(40-1)-oriented InScTe3 surface (C2/m) by DFT (r2SCAN) → surface energy 0.22 J/m2
Hf5CuBi3 (P63/mcm), (21-30) surface by DFT (r2SCAN) → work function 4.00 eV
O6TaTi2 (C2/m) by r2SCAN+U → formation energy -3.21 eV/atom
BrF8OP (Pna21) by r2SCAN+rVV10 → shear modulus 5 GPa, Young's modulus 14 GPa